- Ga$_{2}$AlAs$_{3}$ (P3m1, no. 156), +3% biaxial strain in the (0001) plane, other dimensions held: DFT-PBEsol mean distance to the nearest neighbour 2.489 Å, shortest distance from Al to its first shell of neighbours 2.485 Å, longest distance from Al to its first shell of neighbours 2.517 Å
- Hf$_{3}$Mo$_{3}$C$_{2}$N$_{4}$ (P3m1, no. 156), +1.5% biaxial strain in the (11-20) plane, other dimensions held: DFT (LDA) mean distance to the nearest neighbour 2.218 Å, shortest distance from C to its first shell of neighbours 2.182 Å, longest distance from C to its first shell of neighbours 2.327 Å
- ZrSn$_{3}$S$_{8}$ (Pm, no. 6), on the lattice of TiSn3S8: rev-vdW-DF2 mean distance to the nearest neighbour 2.563 Å, mean distance from the Zr site to its 6 nearest neighbours 2.570 Å
- CoNiF$_{4}$ (Cmmm, no. 65), +2.4% shear strain between [001] and [010]: DFT-PBE mean distance to the nearest neighbour 2.022 Å, shortest distance from Co to its first shell of neighbours 2.026 Å, longest distance from Co to its first shell of neighbours 2.066 Å
- AlB$_{3}$N$_{3}$P (Cm, no. 8), -1.5% uniaxial strain along [001], other dimensions held: DFT (LDA) mean distance to the nearest neighbour 1.635 Å, shortest distance from N to its first shell of neighbours 1.516 Å, longest distance from N to its first shell of neighbours 1.616 Å
- W3MoO12 (Amm2), +2.4% uniaxial strain along [010], other dimensions held: DFT (r2SCAN) mean distance to the nearest neighbour 1.831 Å, shortest distance from O to its first shell of neighbours 1.723 Å, longest distance from O to its first shell of neighbours 1.919 Å
- PbTiO$_{3}$ (Pm$\bar{3}$m, no. 221), on the lattice of PbZrO3: DFT (r2SCAN) mean distance to the nearest neighbour 2.252 Å, mean distance from the Ti site to its 6 nearest neighbours 2.080 Å
- Sn$_{2}$HgSeTe$_{2}$ (P$\bar{3}$m1, no. 164), -1.5% biaxial strain in the (0001) plane, other dimensions held: DFT-PBE mean distance to the nearest neighbour 3.048 Å, shortest distance from Hg to its first shell of neighbours 3.085 Å, longest distance from Hg to its first shell of neighbours 3.085 Å
- InAgTe2 (P-421m), +4.5% biaxial strain in the (100) plane, other dimensions held: DFT (r2SCAN) mean distance to the nearest neighbour 2.875 Å, shortest distance from In to its first shell of neighbours 3.018 Å, longest distance from In to its first shell of neighbours 3.236 Å
- MgZn2O3 (C2/m), +1.5% biaxial strain in the (001) plane, other dimensions held: DFT-PBEsol mean distance to the nearest neighbour 2.139 Å, shortest distance from O to its first shell of neighbours 2.130 Å, longest distance from O to its first shell of neighbours 2.170 Å
- Sc$_{2}$InGaO$_{6}$ (R3, no. 146), -2.25% biaxial strain in the (0001) plane, other dimensions held: DFT-PBEsol mean distance to the nearest neighbour 1.985 Å, shortest distance from In to its first shell of neighbours 2.078 Å, longest distance from In to its first shell of neighbours 2.237 Å
- SnZr$_{2}$TeS$_{2}$Se$_{3}$, 2D form: DFT-PBEsol mean distance to the nearest neighbour 2.630 Å, height between the outermost atoms 3.550 Å, lattice constant a 3.694 Å, lattice constant b 19.74 Å, mean distance from the Zr site to its 6 nearest neighbours 2.692 Å